Simulation summary

Calculations on Ir3Rh3Ti2 [Pmmm] with DFT (r2SCAN) yield a N(EF) with SOC of 0.70 per eV per atom and a cohesion energy calculated with SO coupling of 6.26 eV/atom.
With r²SCAN+rVV10, we obtain for NbTeSe2 [P2/m] a N(EF) with SOC of 0.53 per eV per atom.
Calculations on ZrNp2Tl3S6 [C2/m] with r²SCAN+rVV10 yield a N(EF) with SOC of 0.36 per eV per atom.
Calculations on AuZrMg [P-62m] with DFT (r2SCAN) yield a N(EF) with SOC of 0.86 per eV per atom.
Calculations on Zn2Pt3La [P6/mmm] with DFT (r2SCAN) yield a N(EF) with SOC of 0.40 per eV per atom and a cohesion energy calculated with SO coupling of 4.61 eV/atom.
Calculations on Zn3Cu2Ir2 [P-1] with DFT (r2SCAN) yield a N(EF) with SOC of 0.44 per eV per atom and a cohesion energy calculated with SO coupling of 3.68 eV/atom.
With DFT (r2SCAN), we obtain for Pt7Sr2 [R-3m] a N(EF) with SOC of 0.45 per eV per atom.
Calculations on IrNi2 [C2/m] with DFT (r2SCAN) yield a N(EF) with SOC of 1.24 per eV per atom and a cohesion energy calculated with SO coupling of 5.14 eV/atom.
Calculations on La3Ag4Sn2 [C2/m] with DFT (r2SCAN) yield a N(EF) with SOC of 0.28 per eV per atom.
With DFT (r2SCAN), we obtain for Pt9FeV2 [P4/mmm] a N(EF) with SOC of 0.72 per eV per atom and a cohesion energy calculated with SO coupling of 5.45 eV/atom.
Calculations on LiPd2Pb [Fm-3m] with DFT (r2SCAN) yield a N(EF) with SOC of 0.41 per eV per atom.
Calculations on Al2Ir2CoFeZr2 [P-4m2] with DFT (r2SCAN) yield a N(EF) with SOC of 0.14 per eV per atom and a cohesion energy calculated with SO coupling of 5.77 eV/atom.
Calculations on Os3URb2O12 [C2] with DFT (r2SCAN) yield a N(EF) with SOC of 0.30 per eV per atom.
Calculations on SnAl2Ti3 [Cmmm] with DFT (r2SCAN) yield a N(EF) with SOC of 0.54 per eV per atom.
Calculations on ZnPt2Co [Pmmm] with DFT (r2SCAN) yield a N(EF) with SOC of 0.37 per eV per atom and a cohesion energy calculated with SO coupling of 4.44 eV/atom.
With r²SCAN+rVV10, we obtain for Pt3PdTe8 [C2/m] a N(EF) with SOC of 0.44 per eV per atom.